First-principles data

cubic Al2Ca (Fd-3m, #227) by PBEsol + defect scattering theory (remark: not checked against measurements; this defect holds the excess only above a site fraction of about 4e-09 at 400 °C) → Δρ0 per at.% excess Ca, Ca_Al antisite-compensated, dilute limit 16.6 uOhm cm